Calculated properties

[DFT-r2SCAN] rhombohedral HgTiO₃ [R3c, rhombohedral]: average volume per atom = 11.5 Å³ per atom
[r2SCAN+rVV10] RhAsS [P213]: average volume per atom = 16.2 Å³ per atom
[DFT-r2SCAN] monoclinic Al₄Si₃O₁₂ [C2/m, monoclinic]: average volume per atom = 8.8 Å³ per atom
[r2SCAN+U] TlCuO [I41/a]: average volume per atom = 19.2 Å³ per atom
[DFT-HSE06] monoclinic Ba₃Al₂Bi₄ [C2/c, monoclinic]: average volume per atom = 38.3 Å³ per atom
[r2SCAN+U] tetragonal Sc₂WO₆ [P4₂/mnm, tetragonal]: average volume per atom = 11.7 Å³ per atom
[DFT-r2SCAN] rhombohedral LaAuO₂ [R3̄m, rhombohedral]: average volume per atom = 19.4 Å³ per atom
[DFT-r2SCAN] monoclinic CsMoBr₄ [P2₁/c, monoclinic]: average volume per atom = 35.2 Å³ per atom
[r2SCAN+U] Ga4V2O9 [P-3c1]: average volume per atom = 9.9 Å³ per atom
[DFT-r2SCAN] Cu2In3Sn [P-4m2]: average volume per atom = 21.1 Å³ per atom
[DFT-HSE06] Cs2Hf3O6(O2) [C2/m]: average volume per atom = 18.4 Å³ per atom
[r2SCAN+rVV10] PdAu2Te6 [P-31m]: average volume per atom = 25.4 Å³ per atom
[r2SCAN+rVV10] monoclinic Ra₇BaPd₂Te₂ [P2₁/m, monoclinic]: average volume per atom = 52.6 Å³ per atom
[DFT-r2SCAN] tetragonal Pd₅GaAs [P4/mmm, tetragonal]: average volume per atom = 15.4 Å³ per atom
[r2SCAN+D4] orthorhombic AsBrF₂ [Pca2₁, orthorhombic]: average volume per atom = 23.1 Å³ per atom
[DFT-r2SCAN] Fe2Ni [P-3m1]: average volume per atom = 11.5 Å³ per atom